Calculated properties

[hybrid DFT (HSE06)] monoclinic HfO2 (P21/c), In on Hf's site next to Ti on Hf's site, charge 0, spin 1/2, about C1 symmetry, nucleus: Ti with 7 O at 1.89 to 2.27 Å, part of the defect, 2.05 Å from the atom with the most spin (remark: transition-metal guests' couplings missed their lab check; a lower, rearranged state exists; the orbital term is left out, and may be large): axial ⁴⁷Ti hyperfine coupling b (A∥ = a + 2b) = -0.25 MHz
[r²SCAN+rVV10] bulk Rh crystal (Fm-3m), etch reaction Rh(s) + 3 Hacac(g) → Rh(acac)3(g) + 1.5 H2(g): overall reaction energy per atom removed = 0.58 eV
[LAK on r²SCAN geometries] anatase TiO2 (I41/amd) doped with Ta on 1.56% of the Ti sites (4.6×10²⁰ cm⁻³), neutral dopants on a regular lattice, r2SCAN cell of the dopant-free crystal, SOC off (remark: the same calculation in HSE06 missed its lab check): Fermi level above the valence band edge = 2.981 eV, optical effective mass of the electrons = 0.804 m_e, unscreened plasma energy = 0.886 eV
[DFT (r2SCAN)] cubic GaP, defect pair of a Mg-for-Ga substitution and a missing P atom, minimum-energy configuration at every charge state (remark: not checked against measurements): transition level above valence band (0/-1) = 1.12 eV, pressure coefficient of the transition level's height above the valence band (0/-1) = -31 meV/GPa, pressure coefficient of the transition level's depth below the conduction band (0/-1) = 12 meV/GPa
[HSE06-D3(BJ)//r²SCAN+rVV10] H-Si(100) surface (2×1, 1 H on each dimer atom), etch step (*Si)2(*SiH)SiH + H(g) → (*Si)2SiH2 + *SiH• (H• breaking the Si-Si dimer bond; biaxially strained by +2%), periodic slab with a lateral area of 1.23 nm² (remark: its k-points omit Γ, so the gap may be too wide): calculated gap of the thin slab with its surface states (before the step) = 2.08 eV, highest occupied level of the slab (before the step, relative to vacuum) = -5.67 eV, lowest unoccupied level of the slab (before the step, relative to vacuum) = -3.59 eV, calculated gap of the thin slab with its surface states (with the products adsorbed) = 1.70 eV
[RPBE] S at the Σ3 (112)[1-10] symmetric tilt grain boundary in bcc W, one solute atom per 0.74 nm² (remark: the same calculation in r2SCAN missed its lab check): segregation energy from a substitutional site in bulk W (negative if bound) (most stable site) = -0.56 eV
[binary-encounter-Bethe (BEB) theory on G0W0 levels//ωB97X-D3(BJ)] gaseous Ru(chd)(CO), name: carbonyl(1,3-cyclohexadiene)ruthenium (remark: not checked against measurements): total electron-impact ionization cross section at 50 eV = 25.3 Å², total electron-impact ionization cross section at 70 eV = 26.5 Å², total electron-impact ionization cross section at 100 eV = 25.8 Å², total electron-impact ionization cross section at 200 eV = 20.5 Å², total electron-impact ionization cross section at 500 eV = 12.1 Å², total electron-impact ionization cross section at 1000 eV = 7.36 Å²
[RPBE//r²SCAN+rVV10] Ge(110) with a monolayer of H (one on each outermost Ge atom), etch step (*Ge)(*GeH)2Ge• + XeF2(g) → (*Ge)(*GeH)2GeF + XeF(g) (the dangling bond taking F from XeF2), periodic slab with a lateral area of 1.36 nm² (remark: not checked against measurements; other bonds change too): reaction energy (from the separated reactants to the separated products) = -2.04 eV, reaction energy (from the separated reactants to the adsorbed products, before desorption) = -4.12 eV, desorption energy of the gaseous product = 2.08 eV